Calculated properties

formula  space group  method  highest zone-centre vibration of the computed cell [cm⁻¹]  energy of mixing from CdSe and CdS in the F-43m structure [meV/atom]
Cd2SeS  P-4m2  DFT-PBEsol  270.7  5.753